{"formula": "SnNi9Si2", "sg": "P4/mmm, No. 123", "xc": "DFT-r2SCAN", "computed E_g^SOC [eV]": 0.00}